compound; symmetry; functional; remark; mixing energy relative to Sr2MgIn3 and Sr2MgAl3 in the Cm structure [meV atom⁻¹]
Sr2MgAlIn2; Cm; BEEF-vdW; doubtful: it includes the strain energy of another functional's geometry; 0.408
Sr2MgAl2In; Cm; r2SCAN+SOC; doubtful: it includes the strain energy of another functional's geometry; 9.486